Simulation summary

Si replacing Ga (site 5 of 5) in ordered Ga$_{0.625}$Al$_{0.375}$As [P3m1, #156] (1 in 15) was studied in PBE (remark: doubtful), where its energy of substitution equals 1.21 eV.